First-principles data

According to r2SCAN+SOC, Ta$_{5}$Mn$_{4}$Ni [P4/mmm] ((001) plane strained biaxially by +1%) has a DOS near E$_{F}$ (about ±0.2 eV) of 0.590 states/eV per atom.
At the vdW-DF3-opt1 level, La2YSbP [Pmc21] shows a DOS near E$_{F}$ (about ±0.2 eV) of 0.956 states/eV per atom.
According to DFT (PBEsol), RuCo$_{3}$Ni$_{2}$ [Amm2] has a DOS near E$_{F}$ (about ±0.2 eV) of 1.114 states/eV per atom, a degree of spin polarisation around E$_{F}$ of -19.66 %, a Voigt–Reuss–Hill shear modulus of 116.4 GPa, a modulus of elasticity (Hill average) of 302.3 GPa, a maximum site-projected spin moment of 1.823 Bohr magnetons and a ν$_{VRH}$ of 0.298.
According to DFT (PBEsol), MoPd [Pmma] (+4.5% biaxial strain in the (100) plane) has a DOS near E$_{F}$ (about ±0.2 eV) of 0.871 states/eV per atom, a Fermi-surface average of v$_{F}$ of 3.333 10⁵ m/s, an E$_{strain}$ of 76.68 meV per atom and an average in-plane stress (tensile positive) of 16.48 GPa.
At the optB88-vdW level, Ga3BiTe2 [I4/mmm] shows a DOS near E$_{F}$ (about ±0.2 eV) of 0.414 states/eV per atom.
At the r2SCAN meta-GGA level, Fe2Pd3Pt2Ni [Amm2] (-4.5% uniaxial strain along [010]) shows a DOS near E$_{F}$ (about ±0.2 eV) of 0.804 states/eV per atom, a degree of spin polarisation around E$_{F}$ of -49.67 %, a maximum site-projected spin moment of 3.206 Bohr magnetons and a stress along the uniaxial loading direction (positive for tension) of -15.00 GPa.
According to r2SCAN meta-GGA, W$_{3}$MoSi$_{2}$ [Fmm2] (+2% strain along the [100] axis, no transverse cell relaxation) has a DOS near E$_{F}$ (about ±0.2 eV) of 0.600 states/eV per atom, an E$_{strain}$ of 7.626 meV per atom and a stress along the uniaxial loading direction (positive for tension) of 8.272 GPa.
According to TM, B11 TiAu [P4/nmm] has a DOS near E$_{F}$ (about ±0.2 eV) of 0.511 states/eV per atom and a Fermi-surface average of v$_{F}$ of 4.015 10⁵ m/s.
According to r2SCAN meta-GGA, RhAuCu$_{4}$ [Pmmm] ((001) plane strained biaxially by +1.5%) has a DOS near E$_{F}$ (about ±0.2 eV) of 0.690 states/eV per atom, an E$_{strain}$ of 2.841 meV per atom and an average in-plane stress (tensile positive) of 2.300 GPa.
According to r2SCAN meta-GGA, Sc2MnCuPb4 [Amm2] has a DOS near E$_{F}$ (about ±0.2 eV) of 0.557 states/eV per atom, a degree of spin polarisation around E$_{F}$ of -13.37 % and a maximum site-projected spin moment of 3.762 Bohr magnetons.
According to PBEsol+SOC, YMn₃Ni₂ [P6/mmm] (remark: not the ground state) has a DOS near E$_{F}$ (about ±0.2 eV) of 1.345 states/eV per atom, a maximum site-projected spin moment of 0.980 Bohr magnetons and a magnitude of the largest atomic orbital magnetic moment of 0.024 Bohr magnetons.
At the DFT (PBEsol) level, Li$_{7}$In [P$\bar{1}$] shows a DOS near E$_{F}$ (about ±0.2 eV) of 0.388 states/eV per atom, a Voigt–Reuss–Hill shear modulus of 9.89 GPa, a modulus of elasticity (Hill average) of 25.33 GPa, a ν$_{VRH}$ of 0.281, a longitudinal wave velocity of the polycrystalline aggregate of 4.230 km/s and a polycrystalline transverse sound velocity of 2.335 km/s.